Within r2SCAN meta-GGA, ZrTi2V6 intermetallic (space group C2/m) (at 5 GPa) is found to have an average DOS within approximately ±0.2 eV of the Fermi level of 1.441 states/eV per atom.

Within DFT-LDA, Ta3Co intermetallic (space group Cmmm) (at 8 GPa) is found to have an average DOS within approximately ±0.2 eV of the Fermi level of 1.108 states/eV per atom and an average v_F of 3.070 10⁵ m/s.